Computed values

HSE06 predicts that a tetragonal Hf3Zn2(110) slab (P4/mmm) (9.1 Å film) has a density of states within about 0.2 eV of the Fermi level of 0.671 states/eV per atom.